Simulation summary

Within rev-vdW-DF2, an ordered monolayer of the silanetriol C6H8O3Si (O-H* + R-Si(OH)3 → O-Si(OH)2R* + H2O, R = phenyl) on hydroxylated α-Al2O3(0001) surface with 15.3 bridging OH groups per nm² (3.41 molecules/nm², 2 per cell) (remark: this kind of calculation missed its lab check; the silanes aren't cross-linked) is found to have a monolayer thickness (from the uncoated surface's top atom to the molecules', not counting H) of 5.3 Å.